The Cl_C-C_Si complex in 4H-SiC (P63mc, no. 186) (4H polytype, charge 0, spin 1/2, on the hexagonal site of C and the quasi-cubic site of Si, about Cs symmetry, nucleus: C with 3 C at 1.60 to 1.61 Å, part of the defect, 4.25 Å from the atom with the most spin) was studied in hybrid DFT (HSE06), where its isotropic ¹³C hyperfine coupling a equals 2.72 MHz, its axial ¹³C hyperfine coupling b (A∥ = a + 2b) equals 0.15 MHz and its net spin on the atom (in its Voronoi cell) equals 0.000 electrons.